DFT results

## cubic ordered Ga₀.₂₅Al₀.₇₅P in P4̄3m, point defect I_P, ordered alloy
hybrid DFT (HSE06) results
nearest-neighbour distance d_NN of I (neighbour: Al), charge +2: 2.75 angstrom
distance of the I atom from the lattice site, charge +2: 0.02 angstrom
nearest-neighbour distance d_NN of I (neighbour: Al), charge 0: 2.72 angstrom
distance of the I atom from the lattice site, charge 0: 0.10 angstrom